First-principles data

crystal	symmetry	case	theory	result	measured
spinel MnFe2O4	Fd-3m	-	r²SCAN+U with independent particles and r²SCAN+U's gap	polarization anisotropy of the absorption onset 0.00 eV; IPA optical dielectric constant 5.86; linear absorption coefficient at a wavelength of 589 nm 7.54 per μm; theoretical maximum solar cell efficiency for a film 30 nm thick 6.4 %	-
SrAg₂SiSe₄	No. 23	-	r²SCAN+rVV10 with independent particles and HSE06's gap	polarization anisotropy of the absorption onset 0.26 eV; IPA optical dielectric constant 6.75; theoretical maximum solar cell efficiency for a film 500 nm thick 7.5 %; linear absorption coefficient at a wavelength of 589 nm 0.46 per μm	-
Cu2Ga2Te3S	Fmm2	-	r²SCAN with independent particles and HSE06's gap	polarization anisotropy of the absorption onset 0.22 eV; IPA optical dielectric constant 9.97; theoretical maximum solar cell efficiency for a film 30 nm thick 5.9 %; linear absorption coefficient at a wavelength of 589 nm 11.76 per μm	-
CdBeS₂	No. 33	gap: HSE06, wavelength: 589, thickness: 500	r²SCAN with independent particles and HSE06's gap	polarization anisotropy of the absorption onset 0.10 eV; linear absorption coefficient at a wavelength of 589 nm 0.00 per μm; theoretical maximum solar cell efficiency for a film 500 nm thick 0.7 %; IPA optical dielectric constant 5.23; Abbe number (νd) 19.9	-
Cu₂HgSiTeS₃	No. 8	-	r²SCAN+rVV10 with independent particles and HSE06's gap	polarization anisotropy of the absorption onset 0.20 eV; IPA optical dielectric constant 8.44; theoretical maximum solar cell efficiency for a film 500 nm thick 29.7 %; linear absorption coefficient at a wavelength of 589 nm 7.57 per μm	-
HfZr2N4	Pnma	-	r²SCAN with independent particles and HSE06's gap	polarization anisotropy of the absorption onset 0.22 eV; IPA optical dielectric constant 8.52; theoretical maximum solar cell efficiency for a film 500 nm thick 15.1 %; linear absorption coefficient at a wavelength of 589 nm 0.15 per μm	-
V4O7	P-1	-	r²SCAN+U with independent particles and r²SCAN+U's gap	polarization anisotropy of the absorption onset 0.17 eV; IPA optical dielectric constant 11.36; linear absorption coefficient at a wavelength of 589 nm 13.77 per μm; theoretical maximum solar cell efficiency for a film 50 nm thick 2.39 %	-
silver gallium ditelluride	No. 122	-	r²SCAN+rVV10 with independent particles and HSE06's gap	polarization anisotropy of the absorption onset 0.18 eV; IPA optical dielectric constant 9.22; theoretical maximum solar cell efficiency for a film 500 nm thick 29.1 %; linear absorption coefficient at a wavelength of 589 nm 7.60 per μm	electronic permittivity = 11 (chalcopyrite, along c)
CuZnW2O8	P1	gap: HSE06, wavelength: 589, thickness: 100	r²SCAN+U with independent particles and HSE06's gap	polarization anisotropy of the absorption onset 0.04 eV; linear absorption coefficient at a wavelength of 589 nm 0.00 per μm; theoretical maximum solar cell efficiency for a film 100 nm thick 0.2 %; IPA optical dielectric constant 4.61; Abbe number (νd) 29.2	-
Cu₂SiTe₃	No. 9	-	r²SCAN+rVV10 with independent particles and HSE06's gap	polarization anisotropy of the absorption onset 0.16 eV; IPA optical dielectric constant 12.59; theoretical maximum solar cell efficiency for a film 500 nm thick 24.8 %; linear absorption coefficient at a wavelength of 589 nm 22.91 per μm	-
TiV2O4	P-1	-	r²SCAN+U with independent particles and r²SCAN+U's gap	polarization anisotropy of the absorption onset 1.16 eV; IPA optical dielectric constant 9.09; linear absorption coefficient at a wavelength of 589 nm 9.80 per μm; theoretical maximum solar cell efficiency for a film 30 nm thick 9.27 %	-
SrSc₂Te₄	No. 62	gap: own, wavelength: 589, thickness: 500	r²SCAN with independent particles and r²SCANh's gap	polarization anisotropy of the absorption onset 0.14 eV; linear absorption coefficient at a wavelength of 589 nm 7.31 per μm; theoretical maximum solar cell efficiency for a film 500 nm thick 19.6 %; IPA optical dielectric constant 8.81	-
orthorhombic CaHfO3	Pnma	gap: HSE06, wavelength: 589, thickness: 500	r²SCAN with independent particles and HSE06's gap	polarization anisotropy of the absorption onset 0.13 eV; linear absorption coefficient at a wavelength of 589 nm 0.00 per μm; theoretical maximum solar cell efficiency for a film 500 nm thick 0.0 %; IPA optical dielectric constant 3.82; Abbe number (νd) 45.3	-
LiCdInSe₃	No. 8	-	r²SCAN+rVV10 with independent particles and HSE06's gap	polarization anisotropy of the absorption onset 0.15 eV; IPA optical dielectric constant 5.71; theoretical maximum solar cell efficiency for a film 500 nm thick 19.0 %; linear absorption coefficient at a wavelength of 589 nm 0.60 per μm	-
BeSnP2	I-42d	-	r²SCAN with independent particles and HSE06's gap	polarization anisotropy of the absorption onset 0.09 eV; IPA optical dielectric constant 9.50; theoretical maximum solar cell efficiency for a film 500 nm thick 6.3 %; linear absorption coefficient at a wavelength of 589 nm 0.02 per μm	-
BaCd₂P₂	No. 164	-	r²SCAN with independent particles and HSE06's gap	polarization anisotropy of the absorption onset 0.11 eV; IPA optical dielectric constant 9.85	-
BiMnAlO₅	No. 55	gap: HSE06, wavelength: 589, thickness: 500	r²SCAN+U with independent particles and HSE06's gap	polarization anisotropy of the absorption onset 0.19 eV; linear absorption coefficient at a wavelength of 589 nm 0.00 per μm; theoretical maximum solar cell efficiency for a film 500 nm thick 9.6 %; IPA optical dielectric constant 5.60	-
YInN2	Pna21	-	r²SCAN with independent particles and HSE06's gap	polarization anisotropy of the absorption onset 0.50 eV; IPA optical dielectric constant 5.74; theoretical maximum solar cell efficiency for a film 500 nm thick 7.1 %; linear absorption coefficient at a wavelength of 589 nm 0.00 per μm	-
Li₇TaO₆	No. 146	gap: HSE06, wavelength: 589, thickness: 500	r²SCAN with independent particles and HSE06's gap	polarization anisotropy of the absorption onset 0.01 eV; linear absorption coefficient at a wavelength of 589 nm 0.00 per μm; theoretical maximum solar cell efficiency for a film 500 nm thick 0.0 %; IPA optical dielectric constant 3.19; Abbe number (νd) 41.1	-
rubidium tetraperoxoniobate	No. 121	gap: HSE06, wavelength: 589, thickness: 500	r²SCAN with independent particles and HSE06's gap	polarization anisotropy of the absorption onset 0.13 eV; linear absorption coefficient at a wavelength of 589 nm 0.00 per μm; theoretical maximum solar cell efficiency for a film 500 nm thick 0.0 %; IPA optical dielectric constant 2.86; Abbe number (νd) 48.0	-
α-SrSiO3	C2/c	gap: HSE06, wavelength: 589, thickness: 500	r²SCAN with independent particles and HSE06's gap	polarization anisotropy of the absorption onset 0.24 eV; linear absorption coefficient at a wavelength of 589 nm 0.00 per μm; theoretical maximum solar cell efficiency for a film 500 nm thick 0.0 %; IPA optical dielectric constant 2.58; Abbe number (νd) 70.2	-
CuMnO2	C2/m	-	r²SCAN+U with independent particles and r²SCAN+U's gap	polarization anisotropy of the absorption onset 0.16 eV; IPA optical dielectric constant 6.84; linear absorption coefficient at a wavelength of 589 nm 12.54 per μm; theoretical maximum solar cell efficiency for a film 30 nm thick 10.2 %	-
antiperovskite Sr3SbN	Pm-3m	gap: G0W0, wavelength: 193, thickness: 500	r²SCAN with independent particles and G0W0's gap	polarization anisotropy of the absorption onset 0.00 eV; linear absorption coefficient at a wavelength of 193 nm 149.19 per μm; theoretical maximum solar cell efficiency for a film 500 nm thick 27.6 %; IPA optical dielectric constant 7.29	-
NaLuO₂	No. 166	gap: own, wavelength: 589, thickness: 500	r²SCAN with independent particles and r²SCANh's gap	polarization anisotropy of the absorption onset 0.12 eV; linear absorption coefficient at a wavelength of 589 nm 0.00 per μm; theoretical maximum solar cell efficiency for a film 500 nm thick 0.0 %; IPA optical dielectric constant 3.39; Abbe number (νd) 42.1	-